DFT results

CoNiTe<sub>4</sub> [C2/m] by r2SCAN+rVV10 → modulus of elasticity in shear 22.8 GPa, Young's modulus of elasticity 59.4 GPa, Poisson's ratio ν 0.31, ρ<sub>calc</sub> 7.67 g/cm^3, incompressibility K 41.7 GPa, A<sub>U</sub> 2.5
Ga<sub>3</sub>Sr<sub>2</sub> [Cmcm] by r2SCAN meta-GGA → modulus of elasticity in shear 27.7 GPa, Young's modulus of elasticity 67.3 GPa, Poisson's ratio ν 0.22, ρ<sub>calc</sub> 4.58 g/cm^3, incompressibility K 39.1 GPa, A<sub>U</sub> 0.15
RuV<sub>2</sub>Ti [Immm] by r2SCAN meta-GGA → modulus of elasticity in shear 101 GPa, Young's modulus of elasticity 262 GPa, Poisson's ratio ν 0.29, ρ<sub>calc</sub> 7.49 g/cm^3, incompressibility K 210 GPa, A<sub>U</sub> 0.18
Y2MgZn4Al3 [P-4m2] by r2SCAN meta-GGA → modulus of elasticity in shear 44.2 GPa, Young's modulus of elasticity 111 GPa, Poisson's ratio ν 0.26, ρ<sub>calc</sub> 4.78 g/cm^3, incompressibility K 76.9 GPa, A<sub>U</sub> 0.27